Formula  Symmetry  Functional  Remark  Estimated Vickers hardness (empirical correlation) [GPa]  Polycrystalline longitudinal elastic wave velocity v_l [km/s]  Transverse elastic wave velocity in the polycrystal [km/s]  Debye temperature from elastic constants [K]  observed
GaAs  -  GFN1-xTB (tight binding)  -  4.457  4.362  2.432  279.2  microindentation hardness = 721 kgf/mm² (zinc blende, 20 g load, PMT-3 microhardness tester), longitudinal speed of sound = 5.24 km/s, transverse speed of sound = 3.35 km/s (300 K), Debye temperature = 360 K (300 K)
Sn5Si3  P-43m  PBE  doubtful  4.024  4.240  2.382  254.1  -